First-principles data

| crystal | space group | case | theory | S at carrier concentration 1e+18 cm⁻³ and T = 600 K [μV K⁻¹] | S at carrier concentration 1e+19 cm⁻³ and T = 600 K [μV K⁻¹] | S at carrier concentration 1e+20 cm⁻³ and T = 600 K [μV K⁻¹] | S at carrier concentration 1e+21 cm⁻³ and T = 600 K [μV K⁻¹] |
|---|---|---|---|---|---|---|---|
| Cs1 Dy1 S2 | P6_3/mmc, no. 194 | valence-band holes | r2SCAN+SOC | 680 | 482 | 288 | 128 |